Simulation summary

Crystal; Case; Method; Remark; Result
vacancy-compensated Zn-doped Pca2₁ ZrO₂, Zn on 3.12% of cation sites and vacancies on 1.56% of O sites; biaxially strained (0%) (001) film, one Zr₃₁ZnO₆₃ special quasi-random supercell, monodomain state, direction 1 the long axis and direction 3 the polar axis, with P measured from fluorite; DFT (LDA); not checked against measurements; "piezoelectric constant e33 -1.67 C/m²; piezoelectric constant e31 -1.14 C/m²; piezoelectric constant e32 -1.77 C/m²; piezoelectric constant e15 -0.14 C/m²; piezoelectric constant e24 0.74 C/m²"
reaction H₂* + Cl* → HCl* + H* on Si-terminated Mo₃Si(110); -; rev-vdW-DF2; "this method missed its lab check; the top lies below the separated reactants or products"; activation barrier from the separately adsorbed reactants 1.01 eV
bulk SiGe (F-43m) in which B substitutes for 6.25% of the Ge (N_B = 1.5×10²¹ cm⁻³); ordered alloy, neutral dopants in a periodic supercell, undoped r2SCAN lattice parameters, without SOC; DFT-r2SCAN; not checked against measurements; "Fermi level below the valence band edge (undoped host with as many holes in rigid bands) 0.451 eV; density of states at the Fermi level (undoped host with as many holes in rigid bands) 5.5e+21 per eV per cm³"
the gas-phase dissociative electron attachment e⁻ + ScH2(OH) → ScH2⁻ + OH; -; B2GP-PLYP-D3(BJ)//ωB97X-D3(BJ); not checked against measurements; thermochemical threshold energy at 0 K 5.04 eV